ZrN (Fm-3m), dissolved La, rich limits set by the pure elements or spontaneous vacancies, ignoring other compounds / PBEsol on r2SCAN geometries (remark: the same calculation in r2SCAN missed its lab check) / equilibrium activation energy Q for diffusion via Zr vacancies in the Zr-rich limit, measured from its lowest-energy site 7.27 eV / equilibrium Ea for Zr-vacancy-assisted diffusion from the ground-state site, N-rich 4.30 eV
ZrC (Fm-3m), dissolved Ti, rich limits set by the pure elements or spontaneous vacancies, ignoring other compounds / RPBE on r2SCAN geometries (remark: the same calculation in r2SCAN missed its lab check; this route is in doubt) / equilibrium activation energy Q for diffusion via Zr vacancies in the Zr-rich limit, measured from its lowest-energy site 10.99 eV / equilibrium Ea for Zr-vacancy-assisted diffusion from the ground-state site, C-rich 10.11 eV